DFT results

According to r2SCAN ΔSCF on r2SCAN+rVV10 geometries, a surface Ru atom (bonded to 9 Ru, and to Ni of the adsorbate; level with the adsorbate-free surface's top heavy atom; one of 2 alike) beside intact adsorbed NiCp2 on bare Ru(0001) slab (θ = 0.99 nm⁻²) (remark: its lab check passed, but had no case like this; partly dissociated, with a bond stretched by over 18%) has a Ru 3d5/2 binding energy (referenced to the Fermi level, calibrated to one measured line) of 279.69 eV, a Ru 3d5/2 binding energy shift relative to the substrate peak of -0.30 eV, an initial-state contribution to the Ru 3d5/2 core-level shift relative to the substrate peak of -0.22 eV and a final-state component of the Ru 3d5/2 CLS (referenced to the substrate line) of -0.08 eV.